Simulation summary

## perovskite CaHfO3(001) slab
r²SCAN results
ionization potential: 6.1 eV

## MnRh2O4 [Fd-3m], (100) surface
r2SCAN+U results
ionization potential: 4.3 eV

## monoclinic Na5AgO4(11-1) slab [C2/m]
r²SCAN results
ionization potential: 3.2 eV

## AlSiP3 [Pnma], (001) surface
r²SCAN results
ionization potential: 5.3 eV

## chalcopyrite CuAlS2(110) slab
r2SCAN+rVV10 results
ionization potential: 5.7 eV

## hexagonal Al5C3N(10-10) slab [P6_3mc]
r²SCAN results
ionization potential: 4.1 eV

## alpha-CsSb [P212121], (011) surface
r²SCAN results
ionization potential: 2.1 eV

## cubic BaSbO3(111) slab [Fm-3m]
r²SCAN results
ionization potential: 3.9 eV

## monoclinic SiBCNH3Cl5(011) slab [P2_1/m]
r²SCAN results
ionization potential: 7.5 eV

## monoclinic Sn5Se6(001) slab [C2/m]
r2SCAN+rVV10 results
ionization potential: 4.8 eV

## sinoite (Si2ON2), (110) surface plane
r2SCAN+rVV10 results
ionization potential: 6.9 eV

## monoclinic Cd2Ge2As3N(101) slab [C2]
r²SCAN results
ionization potential: 5.2 eV

## rhombohedral SrZn(CO3)2(10-14) slab [R-3]
r²SCAN results
ionization potential: 6.2 eV

## zircon-type ScPO4(100) slab
r²SCAN results
ionization potential: 7.9 eV

## rhombohedral KYTe2(10-14) slab [R-3m]
r2SCAN+rVV10 results
ionization potential: 4.8 eV

## mullite-type Bi2Fe4O9(010) slab
r2SCAN+U results
ionization potential: 5.5 eV

## CdAl4Sb4S [R3m], (11-20) surface
r2SCAN+rVV10 results
ionization potential: 5.2 eV

## monoclinic Zn2HfO4(100) slab [C2/m]
r2SCAN+rVV10 results
ionization potential: 6.3 eV

## monoclinic MnTi2S6(001) slab [C2/m]
r²SCAN results
ionization potential: 6.0 eV

## hexagonal Ca3Si4(0001) slab [P6_3/m]
r²SCAN results
ionization potential: 3.3 eV

## Na4Sr2SiP4 [Cc], (010) surface
r²SCAN results
ionization potential: 2.5 eV

## chalcopyrite BeSiAs2(110) slab
r²SCAN results
ionization potential: 5.5 eV

## trigonal Zr2N2S(01-11) slab [P-3m1]
r²SCAN results
ionization potential: 5.3 eV

## orthorhombic Cd2ZnSe3(010) slab [Cmc2_1]
r2SCAN+rVV10 results
ionization potential: 6.0 eV